gas-phase dissociation GaMe(OSiH3) → GaMe + SiH3O | CCSD(T)//ωB97X-D3(BJ) (remark: not checked against measurements) | bond dissociation energy D_0 3.20 eV
gas-phase dissociation BH2(SMe) → BH(SMe) + H | PBE0-D3(BJ)//ωB97X-D3(BJ) (remark: not checked against measurements) | bond dissociation energy D_0 4.23 eV
amorphous SiO2 with 4.1 OH per nm², F atom (bonded to Si; accepting an H bond from O) of intact adsorbed SiF2, coverage 0.69 per nm² | r2SCAN ΔSCF on r2SCAN+rVV10 geometries (remark: its lab check passed, but had no case like this; one small patch, and a learned potential made the glass; the surface is metastable, as it has a lower form; at best metastable, as a reacted form is lower) | F 1s binding energy (referenced to the vacuum level of the adsorbate-free surface, calibrated to one measured line) 691.42 eV
the aqueous cleavage of the Si-O bond of Si(OSiH3)2F-OSiH3 (a cluster model of SiO2) by HO2⁻ (keeping its O-O bond), 3 further explicit waters, etchant at 1 mol/L, associative path | ωB97M-V/SMD//B3LYP-D4 (remark: this method missed its lab check) | overall free-energy barrier ΔG‡ (25 °C, largest climb from the reactants or any earlier minimum, even an off-pathway one) 69.8 kJ/mol | log10 of the reaction rate per bond in 1/s from the Eyring equation at 25 °C with 1 M etchant 0.6 | dilute-limit log k at 25 °C (k = second-order Eyring rate constant per bond in M⁻¹ s⁻¹) 4.4
reaction Mo(CH3C(CH2)(CH3)N)((CH3)3CN)(N(CH3)2)2* → Mo((CH3)3CN)(N(CH3)2)2* + CH3C(CH2)(CH3)N* on Si-terminated Mo3Si(110) | RPBE//rev-vdW-DF2 (remark: this method puts whole depositions too far uphill) | surface reaction energy ΔE, each adsorbate in its own cell -0.92 eV
amorphous In2O3, In atom (bonded to 6 O; 3.98 Å from the defect) at an O vacancy (charge 0; the missing O was bonded to 3 In; nearest metals In at 1.9 Å, In at 2.4 Å, In at 3.1 Å, In at 3.7 Å and In at 3.8 Å) | r²SCAN (remark: not checked against measurements; a learned potential made the glass; the structure isn't a minimum in HSE06; it may ionize in a larger cell; includes a lasting rearrangement of the glass; with the core hole its sign may differ) | initial-state In 1s core-level shift (CLS) from the mean In binding energy in the defect-free film 0.07 eV | initial-state In 1s core-level binding energy shift relative to the same atom in the defect-free structure -0.04 eV
Al3Sc (Pm-3m), self-supporting film (orientation (111), thickness 0.24 nm), 1-atomic-layer slab, [1-21] transport direction, 300 K | PBEsol on rescaled r2SCAN geometries (remark: not checked against measurements) | ballistic conductance per unit width G/W 2.52 G₀/nm | ballistic electrical conductance divided by cross-section area 0.831 ×10¹⁵ S/m² | ballistic conductance per unit area normalised by its bulk value 1.47 | (σ/τ)/(σ/τ)_bulk at equal constant τ 0.902
CaCu5 (P6/mmm), (0001) top surface, current along [11-20], single crystal with fully diffuse surfaces | r2SCAN + a Boltzmann size-effect model (remark: not checked against measurements; its bulk resistivity comes from a calculation that missed its lab check) | resistivity of a 5 nm wide square wire at 295 K 26.4 uOhm cm | resistivity of a 10 nm wide square wire at 295 K 17.0 uOhm cm | resistivity of a 20 nm wide square wire at 295 K 12.1 uOhm cm
H⁻ production by DEA to gas-phase HO2 with O2 as the neutral fragment, parent molecule: hydroperoxyl radical | r2SCAN-D4//ωB97X-D3(BJ) (remark: not checked against measurements) | thermochemical threshold at 0 K 1.20 eV
layer of adsorbed CH3O on Ni/Si-terminated NiSi(010) (lattice parameters b < a < c), slab cell with a surface area of 1.16 nm² | optB88-vdW//rev-vdW-DF2 (remark: not checked against measurements; the surface itself rearranges; at best metastable in rev-vdW-DF2; may be far too high, as forms that rebuild the surface were set aside) | adsorbate formation energy, averaged over all adsorbates at 11.3/nm², with respect to CH4(g), H2O(g) and H2(g) 0.45 eV | adsorbate formation energy, averaged over all adsorbates at 12.1/nm², with respect to CH4(g), H2O(g) and H2(g) 0.73 eV
Ag (Fm-3m), in shear on (001) along [100], other stresses relaxed | r²SCAN (remark: this method missed its lab check) | theoretical shear strength at the first true-stress peak 3.11 GPa | ideal-strength-to-shear-modulus ratio 0.075
the reaction SiF3I* → SiF2I* + F* on Si-terminated PtSi(011) (axes b < a < c) | r2SCAN+rVV10//rev-vdW-DF2 (remark: the same calculation in rev-vdW-DF2 missed its lab check; further bonds break past the saddle) | energy barrier for the surface reaction from the adsorbed initial state 0.91 eV | apparent activation barrier, referenced to the gas-phase reactant 0.51 eV
B-Ta2O5 (C2/c), Mn_Ta defect, chemical potentials referenced to the elemental phases | HSE06 (remark: a hybrid suits this metal reservoir poorly; not checked against measurements) | defect formation energy ΔHD,q (q = -2, EF = EV) 10.40 eV | defect formation energy ΔHD,q (q = -3, EF = EV) 13.60 eV
initially bare wurtzite-structure ZnO(10-10) in which each of 4.5 O per nm² has been replaced by 2 Br, 1.34 nm² slab cell | HSE06//r2SCAN+rVV10 (remark: a rebuilt layer, which a real surface needn't reach) | highest occupied state of the slab relative to the vacuum level -6.99 eV | E_LUMO − E_vac of the slab -4.81 eV
AlEt3 adsorbed on bare Cu(111), coverage 1.14 per nm², intact | r2SCAN+rVV10 | d_min(Al_ads-Cu_surf) 2.53 Å | d_min(C_ads-Cu_surf) 2.16 Å | largest change in Al-C bond length on adsorption 0.219 Å | largest change in C-H bond length on adsorption 0.012 Å
C (Fd-3m), (H_i–V_C) defect complex, charge -1, spin 1, about C3v symmetry, nucleus: H with 1 C at 1.07 Å, part of the defect, 1.95 Å from the atom with the most spin | PBEsol on HSE06 geometries | A_iso(¹H) 0.05 MHz | T(¹H) (A∥ = A_iso + 2T) -0.25 MHz | N↑ − N↓ in the atom's Voronoi cell 0.097 electrons